crystal, space group, system, functional, result, observed
alpha-Ta2C, P-3m1, +2% [0001] uniaxial strain, DFT (r2SCAN), phonon-limited resistivity at 300 K 15.8 μΩ cm, unstrained Ta2C (P-3m1): resistivity = 49 μΩ cm (293 K)
SiSn, P-6m2, (0001) plane strained biaxially by -0.8%, PBE+D3(BJ), volume 26.9 Å³/atom, -